Calculated properties

gaseous trichloro(methyl)silane (SiMeCl3), Si atom (bonded to C and 3 Cl), isolated gas-phase molecule; PBEsol ΔSCF on r2SCAN+rVV10 geometries; core-level Si 2p3/2 binding energy (from the vacuum level, calibrated to one measured line): 109.01 eV; core-level Si 2p3/2 binding-energy shift (relative to Si bonded to 4 H in gaseous SiH4): 1.91 eV
CuAl2 in I4/mcm, substitutional Ga impurity at the Al site (Ga_Al); r2SCAN; Bader charge of Ga: -0.26 e; magnetic moment of Ga: 0.0 μB; relaxation volume: 0.6 Å³; shortest Ga-Cu distance: 2.57 Å; shortest Ga-Al distance: 2.65 Å
P21/c monoclinic phase of ZrO2 with Ge dopants occupying 3.12% of cation sites, fully relaxed, single Zr31GeO64 SQS; r2SCAN+rVV10; mean static permittivity (at fixed strain): 19.7; lowest principal static permittivity (at fixed strain): 16.3; middle principal static permittivity (at fixed strain): 20.4; highest principal static permittivity (at fixed strain): 22.4
aqueous conversion of [Sn(C6H4O2)(H2O)2] (distorted seesaw, singlet, ligand bound by 2 phenolic O) to [Sn(C6H4O2)(H2O)] (trigonal pyramidal, singlet, ligand bound by 2 phenolic O), balanced by liquid water; ligand, in any protonation state: catecholate; PBE0-D3(BJ)/SMD//B3LYP-D4 with no outer waters (remark: not checked against measurements); standard Gibbs energy change at 25 °C: -6.8 kJ/mol
the reaction CF3C(O)O* → CF2C(O)O* + F* on Cu(111); optB88-vdW//rev-vdW-DF2 (remark: the same calculation in rev-vdW-DF2 missed its lab check); activation barrier from the adsorbed reactant: 1.28 eV
α-cristobalite SiO2(101) with 4.9 single silanols per nm², reaction O-Si(SiCl3)Cl2* + H2O → O-Si(SiCl3)Cl(OH)* + HCl (co-reactant's ligand exchange; following O-H* + Si2Cl6 → O-Si(SiCl3)Cl2* + HCl; the grafted Si is bonded to one O of the surface; SiCl3 = trichlorosilyl), 1.63 nm² cell; ωB97M-V//r2SCAN+rVV10 (remark: not checked against measurements); adsorption energy before reaction (negative if bound): -0.61 eV; reaction energy (from the separated reactants to the separated products): -0.25 eV; reaction energy (from the separated reactants to the adsorbed products, before desorption): -0.62 eV; desorption energy of the gaseous product: 0.38 eV
the fourth transition state in the aqueous cleavage of the Si-N bond of SiF3-NHSiH3 (a cluster model of silicon nitride) by water (helped by NH3), 3 further explicit waters, etchant at 1 mol/L, associative path; at this point: H transfer; ωB97M-V/SMD//B3LYP-D4; Si-N Wiberg bond order (bond to the leaving group): 0.43; intrinsic atomic orbital charge on the central Si: 1.98 e; intrinsic atomic orbital charge on the leaving N: -0.95 e
amorphous Si3N4 with 4.3 NH2 and 4.3 NH per nm², O atom (bonded to Ru) of intact adsorbed RuO4, coverage 0.86 per nm²; r2SCAN on r2SCAN+rVV10 geometries (remark: one small patch, and a learned potential made the glass; the surface is metastable, as it has a lower form; a bond of the surface opens); Bader charge of O (ground state): -0.57 e; local spin moment of O (ground state): -0.37 μB
one Zn atom on free-standing pristine monolayer 1T-HfSe2; rev-vdW-DF2 on r2SCAN+rVV10 geometries (remark: the same calculation in r2SCAN+rVV10 missed its lab check); binding energy (at its deepest site, against the free atom, positive if bound): 0.16 eV
the gas-phase dissociative electron attachment e⁻ + TiF4(AsH3) → TiF4⁻ + AsH3; PBE0-D3(BJ)//ωB97X-D3(BJ) (remark: not checked against measurements); thermochemical threshold energy at 0 K: -1.43 eV
indium zinc oxide (amorphous, 2 In per 1 Zn), O atom (bonded to 3 In and 1 Zn; 3.24 Å from the defect) at interstitial H (charge -1; as a hydroxyl; nearest metals In at 2.6 Å, Zn at 2.7 Å, In at 2.7 Å, In at 2.7 Å and Zn at 2.8 Å); HSE06 on r2SCAN geometries (remark: such values missed their lab check; a learned potential made the glass; it may ionize in a larger cell; metals trap two of the electrons, and in HSE06 such forms are almost never as stable as charge +1); quadrupole coupling C_Q of ¹⁷O: -3.47 MHz
gas-phase dissociation SiH(NsBu2) → Si(NsBu2) + H; B2GP-PLYP-D3(BJ)//ωB97X-D3(BJ) (remark: not checked against measurements); bond dissociation energy at 0 K: 3.17 eV
Si, substitutional Mn (Mn_Si), total magnetic moment 3 μB for q = 0 and 4 μB for q = -1; DD-r2SCAN (remark: may be a broken-symmetry spin state; such values missed their lab check); emission width at 0 K (electron capture at charge 0): 0.10 eV; emission width at 0 K (hole capture at charge -1): 0.10 eV
amorphous In-Ga-Zn oxide (In:Ga:Zn = 3:2:1), Zn atom (neighbours O at 1.95, 1.97, 1.98 and 2.03 Å; H at 1.67 Å; nearest metal In at 3.04 Å; 1.67 Å from the defect) at interstitial H (charge 0; as H on metal; nearest metals Zn at 1.7 Å, Zn at 2.3 Å, Ga at 2.9 Å, Ga at 3.2 Å and Ga at 3.3 Å); LAK on r2SCAN geometries (remark: a learned potential made the glass; the structure isn't a minimum in HSE06; this form is never the stable one in HSE06); net s spin on the atom (in its PAW sphere): -0.006 electrons; net p spin on the atom (in its PAW sphere): 0.003 electrons; net d spin on the atom (in its PAW sphere): 0.127 electrons
AlN, N–N defect pair (N_i–N_i), charge 0, atom: N with 4 Al at 1.79 to 1.97 Å, 2.4 Å from the defect; r2SCAN; Bader charge of N (ground state): -2.36 e; change in the Bader charge of N (from the perfect crystal): 0.04 e
bare Ru(0001), reaction Si(nBu)(OH)3 → C4H11O3Si* + H* (by O-H scission; Si(nBu)(OH)3 = butyltrihydroxysilane), 1.01 nm² cell; rev-vdW-DF2//r2SCAN+rVV10 (remark: r2SCAN+rVV10 missed its lab check on barriers); activation barrier (from the adsorbed state): 0.47 eV; transition-state energy (relative to the separated reactants): -0.86 eV
RhCp(cod)/N2O thermal ALD process for Rh on Rh(111), doses: 10 Pa for 2 s then 100 Pa for 10 s, with 5 s purges, cod: 1,5-cyclooctadiene; a mean-field microkinetic model on r2SCAN+rVV10//rev-vdW-DF2 (worse than guessing on published processes) (remark: this model missed its lab check; the model has no sink for the precursor's carbon, so any that stays limits growth; the slab's lower magnetic state isn't used; no growth of Rh, with solid C favoured; that may be false, as this functional puts deposition too far uphill; not yet steady); net Rh growth per cycle (200 °C): 0.00 atoms/nm²
nitrogen at the coincidence-site-lattice interface between iridium (111) and nitrogen-terminated TiN(111), area per solute 1.02 nm², supercell with 16:13 surface cells, rotation angle 13.9°, in-plane strains in TiN of 0.8% and 0.8%; r2SCAN (remark: not checked against measurements; an idealized interface, with no sites tried inside the TiN); free-surface segregation energy from an interstitial site in bulk Ir (negative if bound) (solute on the TiN fracture surface): -1.98 eV
layered hexagonal GaN alloyed with B (4.17% of the cation sublattice), flat layers imposed, epitaxially strained to the (0001) plane of the wurtzite phase at -3% biaxial strain, single Ga46B2N48 SQS; r2SCAN+rVV10; volume per cation site: 23.92 Å³; c/a ratio: 1.935; mean in-plane stress (positive if tensile): -14.6 GPa
antipolar Pbca ZrO2 with cation-site fractions of 12.5% V and 3.12% compensating vacancies, fully relaxed, single Zr27V4O64 SQS; r2SCAN+rVV10 (remark: not checked against measurements); energy relative to the polar Pca21 phase: 39.5 meV per formula unit
breaking of the silicon-silicon bond in Si(OH)3-SiH3 (a molecular model of silicon) by the OH⁻ ion in water, no further explicit waters, etchant at 1 mol/L, associative path; ωB97M-V/C-PCM//B3LYP-D4 (remark: this method missed its lab check; in ωB97M-V/SMD it lies below a neighboring minimum, so is no barrier from that side; with so few waters the separated reactants lie too high, so the etchant seems too reactive); Gibbs energy of the second transition state relative to the separated reactants (Si-Si breaks, 25 °C): -71.0 kJ/mol
gallium zinc oxide (amorphous, 1 Ga per 1 Zn), O vacancy (charge +1; the missing O was bonded to 2 Ga and 1 Zn; nearest metals Ga at 1.6 Å, Ga at 1.8 Å, Zn at 2.5 Å, Ga at 3.0 Å and Zn at 3.3 Å); HSE06 on r2SCAN geometries (remark: not checked against measurements; a learned potential made the glass; this form is never the stable one in HSE06); standard deviation of the whole ESR pattern from In, Ga and H hyperfine splittings: 89.1 mT; standard deviation of the whole ESR pattern from In, Ga and H hyperfine splittings (without the nucleus that adds most): 16.3 mT; participation ratio of the spin (as a share of a cell of about 160 atoms): 0.037
TiO2 in the rutile structure with Ti partially replaced by Al and Ta (1 and 1, respectively, in 8 formula units), most stable configuration considered, (110) epilayer with +2% biaxial strain, P1 symmetry, undistorted rutile axes ordered so that a ≤ b; PBEsol (remark: not checked against measurements; for one orientation of the dopants; undoped rutile TiO2 comes out much too soft; includes local shifts around the defects); mean polar displacement of Ti along a: 0.027 Å; mean polar displacement of Ti along b: 0.067 Å; mean polar displacement of Ti along c: 0.057 Å
a-InGaZnO (In:Ga:Zn = 1:3:6), O atom (bonded to 1 In, 1 Ga and 1 Zn; 2.64 Å from the defect) at an O vacancy holding two H (charge 0; as two H on metals; the missing O was bonded to 1 In, 1 Ga and 1 Zn; nearest metals Ga at 2.2 Å, Zn at 2.2 Å, In at 2.3 Å, Zn at 3.3 Å and Zn at 3.5 Å); r2SCAN (remark: such values missed their lab check; a learned potential made the glass); quadrupole coupling C_Q of ¹⁷O: 4.56 MHz; field-gradient asymmetry η: 0.74
HfO2 in the tetragonal P42/nmc structure with Nb replacing 12.5% of the cations and N replacing 6.25% of the anions, fully relaxed, single Hf28Nb4O60N4 SQS; r2SCAN+rVV10 (remark: the tetragonal cell is distorted, and is tetragonal only on average); mean Born effective charge of Nb: 5.89 e; mean Born effective charge of Hf: 5.34 e; mean Born effective charge of O: -2.67 e; mean Born effective charge of N: -3.13 e
O-site F dopant in amorphous InGaZnO (In/Ga/Zn = 3/1/2), O site, originally CN = 3 with r(O–In) = 2.09, 2.10, 2.15 Å, EC − EF = 0, w.r.t. ½F2 and ½O2; DD-PBE0 (remark: a learned potential made the glass; not checked against measurements; one site in one model; includes a lasting rearrangement of the glass); formation energy (charge -1): -0.02 eV
c-BN, substitutional Sb impurity at the B site (Sb_B), charge state q = 0; PBEsol (remark: from a small supercell, whose images affect the defect strongly); distance from Sb to N (the 3 nearest N): 1.92 Å; stretching force constant between Sb and N (the 3 nearest N): 25.9 eV/Å²; distance from Sb to N (the 4th nearest N): 1.99 Å; stretching force constant between Sb and N (the 4th nearest N): 17.4 eV/Å²
a Si dangling bond (backed by three O) near the interface of SiO2 on the polar faces of 4H-SiC, 4.6 Å into the amorphous SiO2 from interface 1, the Si face, (0001), of 4H-SiC against SiO2, Fermi level at the VBM of 4H-SiC, against H2 molecules; HISS (remark: one site in one model; not checked against measurements); formation energy from the H-passivated site (charge +1): -0.36 eV; formation energy from the H-passivated site (charge 0): 2.05 eV; formation energy from the H-passivated site (charge -1): 5.68 eV
amorphous In-Ga-Zn oxide (In:Ga:Zn = 3:1:1), O atom (bonded to 1 In, 1 Ga and 1 Zn; 3.15 Å from the defect) at an O vacancy holding one H (charge +1; as H on metal; the missing O was bonded to 2 In and 2 Zn; nearest metals Zn at 2.0 Å, In at 2.1 Å, In at 2.4 Å, Zn at 2.6 Å and Zn at 3.1 Å); r2SCAN (remark: such values missed their lab check; a learned potential made the glass); quadrupole coupling C_Q of ¹⁷O: 4.43 MHz; field-gradient asymmetry η: 0.56
dissociative electron ionisation of an isolated AcOH molecule into HOCO⁺, neutral CH3 and 2 outgoing electrons, parent molecule: acetic acid; PBE0-D3(BJ)//ωB97X-D3(BJ); thermochemical threshold energy at 0 K: 12.08 eV
non-crystalline InGaZnO4 formed by cooling at 270 kelvin per picosecond, Ga atom (neighbours O at 1.88, 1.89, 1.93, 1.93 and 2.06 Å; nearest metal Zn at 2.96 Å; 2.49 Å from the defect) at interstitial H (charge +1; as a hydroxyl; nearest metals Ga at 2.3 Å, In at 2.5 Å, Ga at 2.5 Å, Zn at 2.6 Å and Ga at 2.7 Å); LAK ΔSCF on r2SCAN geometries (remark: not checked against measurements; a learned potential made the glass; without the cell's charged background, about 0.2 eV higher per unit of positive charge); core-level Ga 2p binding-energy shift (relative to its element's mean in the defect-free film): 0.04 eV
GaN, Ga on the N site (Ga_N), total magnetic moment 2 μB for q = +2 and 3 μB for q = +1; r2SCAN (remark: this method missed its lab check); transition level above valence band (+2/+1): 0.64 eV; transition level below conduction band (+2/+1): 1.73 eV